First-principles data

Compound & Case & Functional & Remark & s-orbital spin population in the atom's PAW sphere [electrons] & p-orbital spin population in the atom's PAW sphere [electrons] & d-orbital spin population in the atom's PAW sphere [electrons] \\
\hline
InGaZnO₄ (amorphous, quench rate = 270 K/ps) & In atom (neighbours O at 2.09, 2.13, 2.17, 2.32 and 2.44 Å; H at 1.79 Å; nearest metal Ga at 2.98 Å; 1.79 Å from the defect) at an O vacancy holding one H (charge 0; as H on metal; the missing O was bonded to 2 In and 1 Ga; nearest metals Ga at 1.9 Å, In at 2.3 Å, Zn at 2.7 Å, In at 2.7 Å and In at 3.6 Å) & LAK on r²SCAN geometries & a learned potential made the glass; it may ionize in a larger cell; this form is never the stable one in HSE06 & 0.002 & 0.003 & 0.002 \\